Simulation summary

According to r2SCAN+rVV10 with HSE06 band edges, a body-centered cubic Na(110)/tetragonal MgF<sub>2</sub>(110) Schottky contact (remark: this method failed a lab check: a barrier's change between two metals on one substrate) has an n-type Schottky barrier height of 1.50 eV and a p-type Schottky barrier height of 8.13 eV. According to r2SCAN with HSE06 band edges, TiRh3 on c-BN(110) (remark: this method failed its lab check) has an n-type Schottky barrier height of 3.04 eV and a p-type Schottky barrier height of 2.74 eV. At the r2SCAN+rVV10 with HSE06 band edges level, I4/mcm Cr5B3(112) on P-3m1 BaMg2P2(0001) (remark: this method failed a lab check: a barrier's change between two metals on one substrate) shows an n-type Schottky barrier height of 0.23 eV and a p-type Schottky barrier height of 1.53 eV. At the r2SCAN with HSE06 band edges level, Ru on InAlAs<sub>2</sub>(001) (remark: this method failed a lab check: a barrier's change between two contacts on one III–V crystal; this method failed a lab check: a barrier's change between two nitrides or other such compounds on Si or Ge) shows an n-type Schottky barrier height of 0.62 eV and a p-type Schottky barrier height of 0.74 eV. According to r2SCAN with HSE06 band edges, VSi2 on ZnTe(110) (remark: this method failed a lab check: a barrier's change between two contacts on one III–V crystal; this method failed a lab check: a barrier's change between two nitrides or other such compounds on Si or Ge) has an n-type Schottky barrier height of 1.01 eV and a p-type Schottky barrier height of 0.95 eV. At the r2SCAN with HSE06 band edges level, ZrPt<sub>3</sub> on AlP(110) (remark: this method failed its lab check) shows an n-type Schottky barrier height of 0.45 eV and a p-type Schottky barrier height of 1.81 eV. At the r2SCAN with HSE06 band edges level, NbCrN on InP(001) (remark: this method failed its lab check) shows an n-type Schottky barrier height of 0.27 eV and a p-type Schottky barrier height of 1.06 eV. According to r2SCAN+rVV10 with HSE06 band edges, Fm-3m InTe(111) on R-3m RbNdSe2(0001) (remark: this method failed a lab check: a barrier's change between two metals on one substrate; 4f levels left out) has an n-type Schottky barrier height of 2.46 eV and a p-type Schottky barrier height of 0.05 eV. According to r2SCAN+rVV10 with HSE06 band edges, a tetragonal Ti<sub>5</sub>Si<sub>4</sub>(100)/monoclinic CuNbO<sub>3</sub>(110) Schottky contact (remark: this method failed a lab check: a barrier's change between two metals on one substrate) has an n-type Schottky barrier height of 0.43 eV and a p-type Schottky barrier height of 1.81 eV. According to r2SCAN+rVV10 with HSE06 band edges, an orthorhombic PtGe<sub>2</sub>(010)/orthorhombic As<sub>2</sub>SO<sub>6</sub>(001) Schottky contact (remark: this method failed a lab check: a barrier's change between two metals on one substrate) has an n-type Schottky barrier height of 2.20 eV and a p-type Schottky barrier height of 3.52 eV. According to r2SCAN with HSE06 band edges, W<sub>5</sub>Si<sub>3</sub> on diamond(001) (remark: this method failed its lab check) has an n-type Schottky barrier height of 4.30 eV and a p-type Schottky barrier height of 1.00 eV. According to r2SCAN+rVV10 with HSE06 band edges, a tetragonal TaO<sub>2</sub>(100)/rhombohedral AlF<sub>3</sub>(01-12) Schottky contact (remark: this method failed a lab check: a barrier's change between two metals on one substrate) has an n-type Schottky barrier height of 3.99 eV and a p-type Schottky barrier height of 6.76 eV. According to r2SCAN+rVV10 with HSE06 band edges, the 1L InSe/NiAl(110) interface (remark: this method failed a lab check: a barrier's change between two contacts, against spectra) has an n-type Schottky barrier height of 0.491 eV and a p-type Schottky barrier height of 1.921 eV. According to r2SCAN+rVV10 with HSE06 band edges, a 3C-Ag(100)/orthorhombic LaYO<sub>3</sub>(100) Schottky contact (remark: this method failed a lab check: a barrier's change between two metals on one substrate) has an n-type Schottky barrier height of 2.99 eV and a p-type Schottky barrier height of 3.36 eV. At the r2SCAN with HSE06 band edges level, PtSn<sub>2</sub> on 3C-SiC(110) (remark: this method failed its lab check) shows an n-type Schottky barrier height of 0.63 eV and a p-type Schottky barrier height of 1.59 eV. According to r2SCAN+rVV10 with HSE06 band edges, a B2 ThTe(100)/cubic MgRh<sub>2</sub>O<sub>4</sub>(100) Schottky contact (remark: this method failed a lab check: a barrier's change between two metals on one substrate) has an n-type Schottky barrier height of 0.41 eV and a p-type Schottky barrier height of 2.71 eV.